DFT results

| crystal | space group | system | functional | strain component in the direction normal to (0001) [%] |
|---|---|---|---|---|
| rhombohedral ordered Sc0.8In0.2N | No. 166 | +1.5% isotropic strain within the (0001) plane | DFT-PBEsol | -0.746 |
| NiZnInBi | P3m1 | +1% biaxial strain in the (0001) plane | DFT-PBEsol | -0.669 |
| Bi2RuFeO6 | R3 | -1% biaxial strain in the (0001) plane | DFT-PBEsol | 2.002 |
| TiSn3S7Te | R3m | -1.5% biaxial strain in the (0001) plane | DFT-PBE | 0.903 |
| rhombohedral RhPd | No. 166 | +0.75% isotropic strain within the (0001) plane | DFT-PBEsol | -0.551 |
| trigonal ZrTaW4N6 | No. 156 | +1.5% isotropic strain within the (0001) plane | DFT-PBEsol | -1.283 |
| hexagonal LuLaRu6Si4 | No. 191 | -3% isotropic strain within the (0001) plane | DFT (r2SCAN) | 2.501 |
| rhombohedral In2Ga2AlSb5 | No. 160 | +1.5% isotropic strain within the (0001) plane | DFT-PBE | -0.795 |
| rhombohedral Zr3NbC4 | No. 166 | +2% isotropic strain within the (0001) plane | DFT (r2SCAN) | -1.073 |
| trigonal Li2MnF6 | No. 164 | -2% isotropic strain within the (0001) plane | DFT-PBEsol | 1.313 |
| trigonal Ge2Ga2Te5 | No. 164 | +2.4% isotropic strain within the (0001) plane | r2SCAN+rVV10 | -2.116 |
| w-BN | P63mc | +1% biaxial strain in the (0001) plane | DFT-PBE | -0.106 |
| TaCrMoC3 | P3m1 | -2% biaxial strain in the (0001) plane | DFT-PBE | 1.840 |
| rhombohedral Li2CoMn3O8 | No. 160 | -1% isotropic strain within the (0001) plane | DFT-PBEsol | 0.808 |
| trigonal Ta2WMoSe8 | No. 156 | -1.5% isotropic strain within the (0001) plane | PBE+D3(BJ) | 0.481 |
| trigonal TiPtSe4 | No. 164 | +1% isotropic strain within the (0001) plane | rev-vdW-DF2 | -1.028 |
| rhombohedral Zr2CN | No. 166 | -0.75% isotropic strain within the (0001) plane | DFT-PBEsol | 0.477 |
| rhombohedral Ge2BiSbSe5 | No. 160 | -0.5% isotropic strain within the (0001) plane | rev-vdW-DF2 | 0.459 |
| trigonal LaLuO3 | No. 156 | +0.5% isotropic strain within the (0001) plane | DFT-PBE | -0.614 |
| trigonal Nb2Ti3W3N8 | No. 156 | +3% isotropic strain within the (0001) plane | DFT (r2SCAN) | -1.136 |
| trigonal GeSi2C2Sn | No. 156 | +0.75% isotropic strain within the (0001) plane | DFT-PBEsol | -0.276 |
| rhombohedral GeSb2SeTe3 | No. 160 | -0.5% isotropic strain within the (0001) plane | rVV10 | 0.584 |
| trigonal ordered Sn0.375Ge0.625 | No. 156 | +0.5% isotropic strain within the (0001) plane | DFT-PBEsol | -0.255 |
| hexagonal NbWS2Te2 | No. 187 | -2.4% isotropic strain within the (0001) plane | rev-vdW-DF2 | 0.959 |